Simulation summary

compound	case	theory	remark	result
4H-SiC(000-1) with single-bilayer steps and hydrogen passivation everywhere but the reaction site	reaction N2(g) → N2* (addition to dangling bonds; one N atom bonds to each site) at two neighbouring atoms of a step's edge (bare Si and bare Si), 2.62 nm² slab cell	rev-vdW-DF2//r2SCAN+rVV10	r2SCAN+rVV10 missed its lab check on barriers; a spin crossing wasn't calculated; a structure isn't fully relaxed; its electronic state is in doubt	ETS − E(separated reactants) 0.00 eV
clean tungsten (110) surface	reaction [S]* + HfCp(NMe2)3 → NMe2* + [S]Hf(C5H5)(NMe2)2* (HfCp(NMe2)3 = (cyclopentadienyl)tris(dimethylamido)hafnium) at a full inhibitor layer of butanethiol (bound by BuSH → C4H9* + S* + ½ H2; 2.7 per nm²), lateral cell area: 1.48 nm²	optB88-vdW//r2SCAN+rVV10	not checked against measurements; from a constrained structure, not a true saddle	energy of the transition state with respect to the separated reactants 0.81 eV; ETS − EIS, with the adsorbed state as initial state (IS) 1.95 eV
clean molybdenum (110) surface	reaction Ru(tmm)(CO)3 → Ru(tmm)(CO)2* + CO* (Ru(tmm)(CO)3 = tricarbonyl(trimethylenemethane)ruthenium) at a full inhibitor layer of bis(dimethylamino)dimethylsilane (bound by SiMe2(NMe2)2 → SiC6H17N2* + ½ H2; 2.0 per nm²), less one molecule per cell,, lateral cell area: 1.54 nm²	r2SCAN+rVV10	not checked against measurements; an unconfirmed saddle; the inhibitors move aside, over an unknown barrier	energy of the transition state with respect to the separated reactants -5.00 eV; ETS − EIS, with the adsorbed state as initial state (IS) 0.38 eV; transition-state energy difference between the inhibited and uninhibited surfaces (inhibited − uninhibited, each at its best site) 0.35 eV
a-SiO₂ slab with 4.1 surface OH per nm²	reaction O-H* + RuO4 → O-RuO3(OH)* at a full inhibitor layer of trimethoxy(phenyl)silane (bound by SiPh(OMe)3 + H* → SiC8H11O2* + CH4O; 2.1 per nm²), lateral cell area: 1.45 nm²	rev-vdW-DF2//r2SCAN+rVV10	not checked against measurements; one patch of a glass that a learned potential made; the slab has a lower form	energy of the transition state with respect to the separated reactants 0.99 eV; ETS − EIS, with the adsorbed state as initial state (IS) 1.40 eV; transition-state energy difference between the inhibited and uninhibited surfaces (inhibited − uninhibited, each at its best site) 0.28 eV; energy of the adsorbed products relative to the separated reactants 0.84 eV
a-HfO₂ slab with 6.7 surface OH per nm²	reaction O-H* + HfCl4 → O-HfCl3* + HCl at a full inhibitor layer of trimethoxy(propyl)silane (bound by Si(nPr)(OMe)3 + H* → SiC5H13O2* + CH4O; 2.5 per nm²), less one molecule per cell,, lateral cell area: 1.19 nm²	rev-vdW-DF2//r2SCAN+rVV10	not checked against measurements; one patch of a glass that a learned potential made	energy of the transition state with respect to the separated reactants -0.72 eV; ETS − EIS, with the adsorbed state as initial state (IS) 0.74 eV; transition-state energy difference between the inhibited and uninhibited surfaces (inhibited − uninhibited, each at its best site) 0.59 eV; energy of the adsorbed products relative to the separated reactants -1.18 eV; reaction energy from the separated reactants to the separated products -0.78 eV
amorphous Al2O3 with 7.2 OH per nm²	reaction O-H* + MoO2Cl2 → O-MoO2Cl* + HCl at a full inhibitor layer of pyridine (bound by pyridine → pyridine*; 0.9 per nm²), 1.11 nm² cell	ωB97M-V//r2SCAN+rVV10	not checked against measurements; one patch of a glass that a learned potential made; the slab has a lower form	energy of the transition state with respect to the separated reactants -0.82 eV; ETS − EIS, with the adsorbed state as initial state (IS) 1.01 eV; reaction energy from the separated reactants to the separated products -1.12 eV
Ta₂O₅ with an amorphous structure	reaction Ta-O + H2O → Ta-OH + H-O of one molecule with one Ta-O bond, for one 1.92 Å Ta–O bond selected for low product energy, attacked Ta coordinated by 6 O, leaving O by 2 Ta, Ta–O–Ta angle 143°	r2SCAN on r2SCAN+rVV10 geometries	barely checked against measurements; a learned potential made the glass; probably about 0.2 eV too low, to judge by coupled cluster on molecules; the search is unsure in glasses with a metal; the attacked bond doesn't fully break	transition-state energy relative to the gas-phase molecule and pristine glass 0.54 eV
clean ruthenium (0001) surface	reaction Ru(acac)2(CO)2 → C12H13O6Ru* + H* (by C-H scission; Ru(acac)2(CO)2 = bis(acetylacetonato)dicarbonylruthenium), lateral cell area: 1.57 nm²	rev-vdW-DF2//r2SCAN+rVV10	r2SCAN+rVV10 missed its lab check on barriers	energy of the transition state with respect to the separated reactants -2.73 eV